Computed values

- CdSe(10-10)/ZrSi interface: r2SCAN with HSE06 band edges (remark: this method failed a lab check: a barrier's change between two contacts on one III–V crystal; this method failed a lab check: a barrier's change between two nitrides or other such compounds on Si or Ge) electron barrier -0.286 eV, hole barrier 1.70 eV
- BeTe(110)/PdIn interface: r2SCAN with HSE06 band edges (remark: this method failed a lab check: a barrier's change between two contacts on one III–V crystal; this method failed a lab check: a barrier's change between two nitrides or other such compounds on Si or Ge) electron barrier 1.94 eV, hole barrier 0.464 eV
- P-3m1 PdTe2(0001) on Fd-3m C(110): r2SCAN+rVV10 with HSE06 band edges (remark: this method failed a lab check: a barrier's change between two metals on one substrate) electron barrier 3.80 eV, hole barrier 1.50 eV
- ScNi2(110) (Fd-3m) contact to AlTaO4(010) (Pbcn): r2SCAN+rVV10 with HSE06 band edges (remark: this method failed a lab check: a barrier's change between two metals on one substrate) electron barrier 0.562 eV, hole barrier 4.42 eV
- GaSb(001)/NiGe interface: r2SCAN with HSE06 band edges (remark: this method failed a lab check: a barrier's change between two contacts on one III–V crystal; this method failed a lab check: a barrier's change between two nitrides or other such compounds on Si or Ge) electron barrier 0.314 eV, hole barrier 0.223 eV
- PtGe(101) (Pnma) contact to BeSiN2(010) (Pna21), fit 2: r2SCAN+rVV10 with HSE06 band edges (remark: this method failed a lab check: a barrier's change between two metals on one substrate) electron barrier 3.49 eV, hole barrier 3.02 eV
- GaTe monolayer in contact with NbC(100): r2SCAN+rVV10 with HSE06 band edges (remark: this method failed a lab check: a barrier's change between two contacts, against spectra) electron barrier 0.319 eV, hole barrier 1.80 eV
- TaN(10-10) (P-6m2) contact to ZnFe2O4(100) (Fd-3m): r2SCAN+rVV10 with HSE06 band edges (remark: this method failed a lab check: a barrier's change between two metals on one substrate) electron barrier 0.924 eV, hole barrier 1.96 eV